When SrRu₂S₆ [P3̄1m] is calculated with r2SCANh, the theoretical E_gap is 0.45 eV.